BeO (space group Fm-3m) was studied in Hartree-Fock, where its theoretical smallest direct gap equals 20.73 eV. When BeO (P63mc) is measured, the band gap is 10.6 eV.